Computed values

Calculations on EuCo2Al9 in P6/mmm with DFT (r2SCAN) yield a volume dependence of the magnetic moment, ∂ln m/∂ln V of 0.00 and an inverse volume compressibility of 92.4 GPa.
Calculations on DyMn2Si2 (dysprosium manganese silicide) in I4/mmm with DFT (r2SCAN) (remark: 4f moments left out) yield a volume dependence of the magnetic moment, ∂ln m/∂ln V of 1.00 and an inverse volume compressibility of 130 GPa.
With DFT (r2SCAN), we obtain for YHf2Zn9 in R-3m a volume dependence of the magnetic moment, ∂ln m/∂ln V of -0.01 and an inverse volume compressibility of 107 GPa.
Calculations on the Cr-Ni-Pd compound CrNi2Pd6 in Fmmm with DFT (r2SCAN) yield a volume dependence of the magnetic moment, ∂ln m/∂ln V of 0.97 and an inverse volume compressibility of 174 GPa.
Calculations on Fe7Al4Ge6 (iron aluminum germanide) in Im-3m with DFT (r2SCAN) yield a volume dependence of the magnetic moment, ∂ln m/∂ln V of 1.58 and an inverse volume compressibility of 137 GPa.
With DFT (r2SCAN), we obtain for the Ni-Ru-Pt compound Ni6RuPt in P4/mmm a volume dependence of the magnetic moment, ∂ln m/∂ln V of 1.12 and an inverse volume compressibility of 219 GPa.
Calculations on Fe2Rh6B (iron rhodium boride) in Fm-3m with DFT (r2SCAN) yield a volume dependence of the magnetic moment, ∂ln m/∂ln V of 0.54 and an inverse volume compressibility of 238 GPa.
Calculations on Sc8IrAu2 in C2/m with DFT (r2SCAN) yield a volume dependence of the magnetic moment, ∂ln m/∂ln V of 0.24 and an inverse volume compressibility of 88.7 GPa.